When TiGaSb (P4/nmm) is calculated with r2SCAN, the density of states N(E) averaged over approximately E_F ± 0.4 eV is 0.745 states/eV per atom.